Calculations on tetragonal RbAuO (I4/mmm) with DFT (PBEsol) yield a calculated VBM–CBM gap of 1.34 eV. Calculations on a film with its surfaces parallel to the (110) planes of MnFe2PdNi2 (about 7 Å thick (on the ordered crystal's own axes), with Pt for the outermost Mn) with hybrid DFT (HSE06) yield a calculated VBM–CBM gap of 0.00 eV. With r2SCAN+SOC, we obtain for a neutral H interstitial in TiNb2Cu (P4mm) (32-atom cell, from the pure elements) (remark: doubtful: it includes the strain energy of another functional's geometry) a formation enthalpy of -0.46 eV. With r2SCAN+D3(BJ)-ATM, we obtain for C substituting for N (C_N) in hexagonal Ti4ZnInN2 (P-6m2) (1 in 8) an energy of substitution of 1.66 eV. Calculations on the monoclinic Hf2Ti4In3 (100) surface (C2/m) (20.7 Å film) with hybrid DFT (HSE06) yield an electronic DOS in a window of about ±0.2 eV centered on the Fermi energy of 0.543 states/eV per atom. With r2SCAN+SOC, we obtain for orthorhombic Ta13Cr3 (Amm2) an electronic DOS in a window of about ±0.4 eV centered on the Fermi energy of 1.167 states/eV per atom. Calculations on Mg substituting for Zn (site 5 of 8) in ZnS (P3m1) (1 in 24) with DFT (PBEsol) yield a calculated largest energy gap near the Fermi level of 2.144 eV and a calculated gap between the highest occupied and lowest unoccupied levels of 2.144 eV. Experiment gives undoped ZnS (phase not stated) a band gap of 3.6 eV (300 K). Calculations on orthorhombic CsAgF3 (Cmmm) with hybrid DFT (HSE06) yield an electronic DOS in a window of about ±0.4 eV centered on the Fermi energy of 0.211 states/eV per atom.